Simulation summary

compound	space group	case	functional	remark	result
first-order saddle point on the gas-phase ligand-exchange pathway from BBr3 + AlI3 to BBr2I + AlBrI2	-	step 1 of the 2-step path with 2S+1 = 1	ωB97X-D3(BJ)	-	Al-Br distance (bond that the reaction forms) 2.54 Å; Al-Br Mayer bond order (bond that the reaction forms) 0.53
reaction Ru(chd)(CO)2* → Ru(CO)2* + chd* on Al/Ru-terminated RuAl(110)	-	chd: 1,3-cyclohexadiene	harmonic transition-state theory on RPBE//rev-vdW-DF2	DFT didn't follow the whole path	log10 of the forward rate constant in s⁻¹ (200 °C) 1.1; log10 of the forward rate constant in s⁻¹ (300 °C) 3.3; log10 of the forward rate constant in s⁻¹ (400 °C) 4.8; log10 of the backward rate constant in s⁻¹ (300 °C, per site at unit coverages) 6.4
wurtzite ZnS with 25% Ca on the cation sublattice	-	zero pressure, single Zn36Ca12S48 SQS realization, uniform (no nucleation or domain walls) switching through the layered hexagonal structure	r2SCAN+rVV10	not checked against measurements	switching barrier 199.4 meV per formula unit; energy of the reversed state relative to the start, with the dopants left in place 7.1 meV per formula unit; spontaneous polarization (half the charge switched along c) 53.7 μC/cm²
(101)-oriented alpha-cristobalite SiO2 with a silanol number of 4.9 OH/nm2 (all single silanols)	-	reaction O-H* + Ge(OMe)4 → O-Ge(OMe)3* + MeOH (first ligand exchange), 1.63 nm² surface cell	r2SCAN+rVV10	-	H-O distance at the transition state (a bond that the reaction forms) 1.20 Å; Ge-O distance at the transition state (a bond that the reaction forms) 2.04 Å; O-H distance at the transition state (a bond that the reaction breaks) 1.22 Å; Ge-O distance at the transition state (a bond that the reaction breaks) 1.89 Å; lower bound on the transition state's imaginary frequency 777 cm-1
pristine C54 TiSi2(001)	-	C atom (bonded to 2 H, N and C; one of 4 alike) of intact adsorbed Hf(NEtMe)4, adsorption density 0.64 nm⁻²	r2SCAN ΔSCF on r2SCAN+rVV10 geometries	its lab check passed, but had no case like this; the thin slab distorts; the surface is metastable, as it has a lower form; the hole is probably overscreened in this small cell; a charge-transfer final state, so the main line may lie higher	core-level C 1s binding energy (from the Fermi level, calibrated to one measured line) 286.64 eV
Sr/Ta co-doped orthorhombic Pbcn Hf0.5Zr0.5O2 with 6.25% Sr and 12.5% Ta on the cation sites	-	relaxed lattice parameters and positions (zero stress), one Hf13Zr13Ta4Sr2O64 SQS, no configurational averaging	r2SCAN+rVV10	-	effective coordination number of Ta 5.6; mean bond length of Ta 1.984 Å; effective coordination number of Hf 5.9; mean bond length of Hf 2.092 Å; effective coordination number of Zr 5.7; mean bond length of Zr 2.091 Å
HfO2	Pca21	Si on Hf's site next to Ti on Hf's site, charge -3, spin 3/2, about C1 symmetry, nucleus: O with 1 Si at 1.70 Å and 2 Hf at 2.09 to 2.23 Å, 3.18 Å from the atom with the most spin	r2SCAN on HSE06 geometries	a state with opposed spins is lower; the ground state is unsure; the electron may be partly the host's own; in a test radical the isotropic part was over 25% off the all-electron value	isotropic ¹⁷O hyperfine coupling a -15.4 MHz; axial ¹⁷O hyperfine coupling b (A∥ = a + 2b) -2.07 MHz
cubic scandium trialuminide	Pm-3m	In randomly substituted for Al, Al-site fraction 8%, overall site fraction 5.8/100	DFT (PBEsol)	-	shortest distance from In to the nearest In 2.95 Å; shortest distance from In to the nearest Sc 2.89 Å; shortest distance from In to the nearest Al 2.90 Å; shortest distance from Sc to the nearest Sc 3.99 Å; shortest distance from Sc to the nearest Al 2.83 Å; shortest distance from Al to the nearest Al 2.78 Å